DFT results

* bare Ir(111), C atom (bonded to 3 H and N; one of 6 alike) of intact adsorbed SiH(NMe2)3, coverage 0.98 per nm²: PBEsol ΔSCF on r2SCAN+rVV10 geometries (remark: its lab check passed, but had no case like this; at best metastable, as a reacted form is lower) core-level C 1s binding energy (from the Fermi level, calibrated to one measured line) 285.16 eV
* HfO2(-111) (monoclinic, clean surface), C atom (bonded to 2 H, C and S) of intact adsorbed EtSH, coverage 0.76 per nm²: r2SCAN ΔSCF on r2SCAN+rVV10 geometries (remark: its lab check passed, but had no case like this; at best metastable, as a reacted form is lower) core-level C 1s binding energy (from the vacuum level of the adsorbate-free surface, calibrated to one measured line) 290.94 eV